Simulation summary

## SnAg3 (Imm2)
PBEsol+SOC results
temperature coefficient of resistivity at 300 K: 0.34 % per K
resistivity ρ at T = 77 K: 1.7 uOhm cm
8 nm wire resistivity at 300 K along the best of three axes: 17 uOhm cm
current-weighted electron mean free path at 300 K: 15 nm
Drude relaxation time at 300 K: 12 fs
electronic contribution to the thermal conductivity at 300 K (Wiedemann–Franz law): 94 W/(m K)

## Sn7Ir5 (I4mm)
PBEsol+SOC results
temperature coefficient of resistivity at 300 K: 0.35 % per K
resistivity ρ at T = 77 K: 20 uOhm cm
8 nm wire resistivity at 300 K along the best of three axes: 120 uOhm cm
current-weighted electron mean free path at 300 K: 3.2 nm
Drude relaxation time at 300 K: 8.4 fs
electronic contribution to the thermal conductivity at 300 K (Wiedemann–Franz law): 7.2 W/(m K)

## TaN (P-62m)
PBEsol+SOC results
temperature coefficient of resistivity at 300 K: 0.44 % per K
resistivity ρ at T = 77 K: 1.2 uOhm cm
8 nm wire resistivity at 300 K along the best of three axes: 29 uOhm cm
current-weighted electron mean free path at 300 K: 32 nm
Drude relaxation time at 300 K: 41 fs
electronic contribution to the thermal conductivity at 300 K (Wiedemann–Franz law): 64 W/(m K)

## Al3Nb3C (Fd-3m)
r²SCAN results
temperature coefficient of resistivity at 300 K: 0.39 % per K
resistivity ρ at T = 77 K: 9.4 uOhm cm
8 nm wire resistivity at 300 K along the best of three axes: 98 uOhm cm
current-weighted electron mean free path at 300 K: 3.5 nm
Drude relaxation time at 300 K: 8.9 fs
electronic contribution to the thermal conductivity at 300 K (Wiedemann–Franz law): 9.6 W/(m K)